First-principles data

| Crystal | Case | Functional | Remark | Result |
|---|---|---|---|---|
| (0001)-oriented LaF3 surface | ligand transfer F* + SiCl4 → Cl* + SiFCl3, which hands Cl to a top La atom (originally bonded to 9 F), lateral cell area of 1.33 nm² | HSE06-D3(BJ)//r2SCAN+rVV10 | r2SCAN+rVV10 missed its lab check on barriers; other bonds change too | energy barrier from the adsorbed state 0.36 eV; TS energy relative to separated reactants -0.40 eV; backward barrier from the adsorbed product state 1.07 eV; Ea,overall (largest rise from any state to a later one, incl. desorption) 0.73 eV |
| H_i in a-In-Ga-Zn-O (In:Ga:Zn = 1:3:2) | - | HSE06 | a learned potential made the glass; not checked against measurements; in r2SCAN it would probably ionise first at some sites | lowest single-hop barrier, standard deviation over sites (q = -1, H moves among the metals) 0.34 eV |
| the aqueous cleavage of the Si-O bond of Si(NHSiH3)(OSiH3)(OH)-OSiH3 (a cluster model of silicon oxynitride) by water | 3 further explicit waters, in pure water, associative path | ωB97M-V/C-PCM//B3LYP-D4 | this method missed its lab check; in ωB97M-V/SMD it lies below a neighboring minimum, so is no barrier from that side | activation free energy from the separated reactants to the first transition state (Si–O bond formation) at 25 °C 49.4 kJ mol⁻¹; relative Gibbs energy of TS2 (hydrogen transfer, 25 °C, separated reactants as zero) 84.7 kJ mol⁻¹; Gibbs free energy change at 25 °C from the isolated reactants to the third transition state (transfer of hydrogen) 82.2 kJ mol⁻¹; Gibbs free energy change at 25 °C on going from the separated reactants to transition state 4 (breaking of the Si-O bond) 73.3 kJ mol⁻¹ |
| clean (111) surface of copper | C atom (bonded to H and 2 N; C-N 1.33 to 1.35 Å) of intact adsorbed 1,2,4-triazole, coverage = 1.14/nm2 | r2SCAN+rVV10 | - | d(C–H) 1.08 Å; height above the topmost non-hydrogen atom of the adsorbate-free surface 3.1 Å |
| gas-phase dissociative ionization e⁻ + Ru(CO)3(py) → Ru(CO)2(py) + CO⁺ + 2 e⁻ | py: pyridine | PBE0-D3(BJ)//ωB97X-D3(BJ) | not checked against measurements | 0 K thermochemical threshold energy 15.80 eV |
| aqueous species Ba(H2O)9²⁺ | capped square antiprismatic, singlet | ωB97M-V/SMD//B3LYP-D4 with no outer waters | - | Ba IAO atomic charge 1.83 e; mean IAO fragment charge per aquo ligand 0.02 e; highest IAO charge on any H atom 0.423 e |
| gas-phase dissociation CH2CHO → CH2=C=O + H | parent molecule: vinoxy radical | PBE0-D3(BJ)//ωB97X-D3(BJ) | not checked against measurements | bond dissociation energy at 0 K 1.54 eV |
| the gas-phase dissociative ionization e⁻ + SiCl2(SMe) → SiCl2⁺ + SMe + 2 e⁻ | - | ωB97M-V//ωB97X-D3(BJ) | not checked against measurements | 0 K thermochemical threshold energy 11.39 eV |